With r²SCAN, we obtain for La$_{2}$OS$_{2}$ [Pnma] an electron effective mass m$_{n}$* (density of states) of 0.81 m_e, a conduction band effective density of states N$_{c}$ at 300 K of 1.8e+19 cm⁻³, a CB1–CB2 separation of 0.01 eV, a hole effective mass of 1.3 m_e, a hole DOS effective mass of 1.4 m_e and a VB effective density of states at 300 K of 4.1e+19 cm⁻³.

Calculations on Sc$_{3}$Hf$_{4}$TaN$_{8}$ [R$\bar{3}$m] with r²SCAN yield an ε$_{1}$ at 633 nm of -11 and an ε$_{2}$ at 633 nm of 2.0.

With r2SCAN+rVV10 shifted to the HSE06 gap, we obtain for CeCu2Cl6 [R3, #146] a refractive index perpendicular to the c axis at 589 nm of 2.89 and a refractive index for 589 nm light polarised parallel to the c-axis of 3.04.

Calculations on Sr$_{3}$ScRhO$_{6}$ [R$\bar{3}$c] with r²SCAN yield a pressure coefficient of the band gap dE_g/dP of 16.4 meV/GPa, a calculated hydrostatic deformation potential of the gap (dE_g/dlnV) of -2.03 eV, a calculated derivative of the smallest direct gap with respect to ln V of -2.17 eV and a hydrostatic bulk modulus of 124 GPa.

Calculations on CaRuIr$_{2}$Ga$_{4}$ [R$\bar{3}$m] with r²SCAN yield a worst-axis resistivity scaling figure of merit ρ$_{0}$ × λ of 66.7 ×10⁻¹⁶ Ω m².

With r2SCAN+rVV10, we obtain for PtP$_{2}$O$_{6}$F$_{2}$ [P$\bar{3}$] a single-crystal elastic constant C11 of 112 GPa, a single-crystal elastic constant C12 of 15.6 GPa, a single-crystal elastic constant C13 of 17.1 GPa, a single-crystal elastic constant C33 of 36.2 GPa, a single-crystal elastic constant C44 of 24.2 GPa and a single-crystal elastic constant C14 of -12.2 GPa.

Calculations on C$_{16}$H$_{20}$Br$_{4}$CdN$_{6}$O$_{8}$ [P$\bar{1}$] with r2SCAN+rVV10 yield an E_above_hull of 267 meV atom⁻¹, an atomization energy per atom of 4.54 eV per atom and a volumetric mass density of 2.35 g/cm^3.

Calculations on TiPdCuAu [I$\bar{4}$m2] with r²SCAN yield an ε$_{1}$ at 633 nm of 7.9 and an ε$_{2}$ at 633 nm of 23.